mcbirneyite (Cu3V2O8); r²SCAN+U; formation energy: -1.64 eV atom⁻¹
Cs2GeTe4 in Pnma; HSE06+D3; formation energy: -0.69 eV atom⁻¹